Simulation summary

Formula; Symmetry; System; Theory; Result
Mo₄Ru₃Ni₃; P3m1; -; MACE-MPA-0 (machine-learned potential); formation enthalpy 0.19 eV per atom
ordered Zr₀.₅Ti₀.₅O₂; I4₁md; at a pressure of 12 GPa; GGA-PBEsol; average electron effective mass 1.04 mₑ